Formula & Symmetry & Case & Method & Remark & Shortest Cu-Cu distance (among the unstrained crystal's neighbours, at the highest stress) [Å] & Longest Cu-Cu distance (among the unstrained crystal's neighbours, at the highest stress) [Å] \\
\hline
Cu & Fm3̄m & under [211] uniaxial tensile stress & r2SCAN meta-GGA & past the first instability in r2SCAN & 2.44 & 2.89 \\